Calculated properties

Q: What does DFT (PBEsol) give for Be2Hg4Se5Te (P3m1, trigonal)?
A: The GH is 15.61 GPa, the polycrystalline Young's modulus (Hill) is 42.56 GPa, the C11 is 61.56 GPa, the C12 is 39.62 GPa, the C13 is 41.35 GPa and the C33 is 117.2 GPa.

Task: estimate the r2SCAN meta-GGA result for Sc3TaO7 (C2221, orthorhombic).
Answer: formation energy from the elements -3.57 eV atom⁻¹

Q: What does vdW-DF-C09 give for K3Ta2BiO9 (P-3m1, trigonal) (remark: doubtful: it includes the strain energy of another functional's geometry)?
A: The formation energy from the elements is -2.39 eV atom⁻¹.

Q: What does r2SCANh give for FrOsF6 (R-3m, rhombohedral) (-1% equibiaxial strain in (10-10))?
A: The net magnetic moment μ is 0.38 Bohr magnetons per atom.